Task: estimate the rev-vdW-DF2 result for CH3CH2I on acac-precovered Ir(111) (3.1 acac/nm²) (1.61 nm² cell, acac: acetylacetonate) (remark: the layer has a lower arrangement that the search missed; the search may have missed a lower arrangement of the layer).
Answer: longest C–H bond in the adsorbed species 1.10 angstrom, carbon–carbon bond length in the adsorbate 1.51 angstrom and C-I bond length of the adsorbed species 2.19 angstrom